Simulation summary

- amorphous oxide with a metal composition of In:Ga:Zn = 1:1:2, Ga atom (bonded to 4 O at 1.81 to 1.90 Å), quenched, defect-free, sample ID 2: LAK on r2SCAN geometries (remark: such values missed their lab check; a learned potential made the glass) quadrupole coupling C_Q of ⁷¹Ga -23.3 MHz
- gas-phase DEA channel Se(SiH₃)Cl + e⁻ → SeCl⁻ + SiH₃: PBE0-D3(BJ)//ωB97X-D3(BJ) (remark: not checked against measurements) thermochemical threshold energy at 0 K 0.59 eV
- cubic GaP, P vacancy defect, charge 0, spin 1/2, about Cs symmetry, nucleus: Ga with 3 P at 2.39 to 2.49 Å, 3.59 Å from the atom with the most spin: PBEsol on HSE06 geometries (remark: this charge is never the stable one) net spin on the atom (in its Voronoi cell) 0.061 electrons
- diamond-cubic Ge in Fd-3m, interstitial Ti, in the growth that favours it most, with chemical potentials relative to the elements of -1.34 eV for Ti: r2SCAN with HSE06 band edges (remark: an unsure finite-size correction; a lower state may be missing; not checked against measurements) formation energy with Fermi level at valence band top (charge +2) 2.63 eV, formation energy with Fermi level at valence band top (charge +1) 2.73 eV, formation energy with Fermi level in mid gap 3.11 eV
- reaction CO* → C* + O* on Al-terminated θ-CuAl2(001) precovered with 10.9 O per nm², slab cell with a surface area of 1.46 nm²: optB88-vdW//rev-vdW-DF2 (remark: the same calculation in rev-vdW-DF2 missed its lab check on clean surfaces' barriers; the surface itself rearranges; the layer rearranges into a higher form than its reference, and a lower one may exist; the layer has a lower arrangement that the search missed; the saddle has no imaginary mode on a rigid slab; may include a further rebuilding of the surface; the saddle is mainly another motion than the bond's breaking) reverse activation barrier from the separately adsorbed products 3.62 eV
- diamond cubic Si in Fd-3m, As on Si's site next to Pt on Si's site, charge -1, spin 1, about C3v symmetry, nucleus: As with 3 Si at 2.37 Å and 1 Pt at 2.42 Å, part of the defect, 2.42 Å from the atom with the most spin: PBEsol on HSE06 geometries (remark: the ground state is unsure; sensitive to the k-mesh; the isotropic part lacks core polarization; in a test radical the isotropic part was over 25% off the all-electron value) isotropic ⁷⁵As hyperfine coupling a -17.8 MHz, axial ⁷⁵As hyperfine coupling b (A∥ = a + 2b) -0.65 MHz
- hydrogenated amorphous silicon carbonitride (SiCN:H) with 39% H (modelled as Si36N22C28H54), reaction Si-H + NH3 → Si-NH2 + H2 of one molecule with one Si-H bond, at one 1.49 Å bond picked as typical, with the attacked Si bonded to 1 H and 3 C, and the leaving H to 1 Si: rev-vdW-DF2 on r2SCAN+rVV10 geometries (remark: not checked against measurements; the glass is a bond-switching model) energy of the molecule beside the bond before it reacts (relative to the free gas and the empty glass) 0.01 eV
- P42/nmc tetragonal Hf₀.₅Zr₀.₅O₂ containing 3.12% germanium and 3.12% titanium on the metal sites, cell and ions relaxed to zero stress, single Hf₁₅Zr₁₅GeTiO₆₄ SQS cell: r2SCAN+rVV10 (remark: this method missed its lab check; the cell is held, and may deform if free) mean static permittivity (at fixed strain) 61.8, lowest principal static permittivity (at fixed strain) 18.7, middle principal static permittivity (at fixed strain) 69.3, highest principal static permittivity (at fixed strain) 97.3
- β-SiC, complex of a Si vacancy defect and an interstitial H atom, 3C polytype, charge -1, spin 1, about C3v symmetry, nucleus: Si with 4 C at 1.83 to 1.91 Å, 1.83 Å from the atom with the most spin, mean of 3 alike: PBEsol on HSE06 geometries (remark: the isotropic part lacks core polarization) isotropic ²⁹Si hyperfine coupling a 9.72 MHz, axial ²⁹Si hyperfine coupling b (A∥ = a + 2b) 0.01 MHz
- Si₃N₄ (amorphous), one H2 molecule, lowest-energy site in one cell, centered 2.55 Å from the nearest atom of the pristine glass, shortest contact H–N 2.20 Å: r2SCAN+rVV10 (remark: not checked against measurements; a learned potential made the glass; for the intact gas, which may also react with the glass) solution energy (from the free gas, negative if bound) 0.05 eV, zero-point correction to the solution energy 0.14 eV
- *CH₃C(O)CHC(O)CHO → *CH₃C(O)CHC(O)CO + *H over Cu(111): RPBE//rev-vdW-DF2 activation barrier from the adsorbed reactant 0.61 eV
- gas-phase ion-pair formation e⁻ + HfF4(PMe3) → HfF3(PMe3)⁺ + F⁻ + e⁻: r2SCAN-D4//ωB97X-D3(BJ) (remark: not checked against measurements) thermochemical threshold energy at 0 K 8.93 eV